Computed values

compound; symmetry; method; elastic constant C44 [GPa]
MgCd3Hg3Te7; No. 160; PET-OMat-S (machine-learned potential); 11.49